Computed values

Task: estimate the DFT-PBE result for Ti$_2$Mo$_2$CN$_3$ [P3m1].
Answer: energy of formation -0.7 eV/atom

Q: What does DFT-r2SCAN give for a sheet of BiAsSe2Te (two layers, parallel, Te over Bi) (remark: doubtful)?
A: The ionization energy is 5.9 eV.